Calculated properties

According to DFT (r2SCAN), half-Heusler IrZrAs (F-43m) has a mean on-site interatomic force constant (IFC) for Zr of 236 N/m, a mean on-site interatomic force constant (IFC) for Ir of 200 N/m and a mean on-site interatomic force constant (IFC) for As of 145 N/m.

According to DFT (r2SCAN), SnBaTeO6 (P-31c) (evaluated at temperature T = 600 K) has an a-axis lattice thermal conductivity of a single 100 nm grain of 3.3 W/mK, a phonon thermal conductivity in the b direction inside one 100 nm grain of 3.3 W/mK and a c-axis lattice thermal conductivity of a single 100 nm grain of 1.5 W/mK.

According to DFT (r2SCAN), MgCd2O3 (P-3m1) has a magnesium phonon band centre of 286 1/cm, a cadmium phonon band centre of 138 1/cm and an oxygen phonon band centre of 359 1/cm.

At the DFT (r2SCAN) level, NdSb2 (Cmce) shows a resistivity ρa at T = 300 K of 21 μΩ-cm, an electrical resistivity along the b axis at 300 K of 36 μΩ-cm and a resistivity ρc at T = 300 K of 450 μΩ-cm.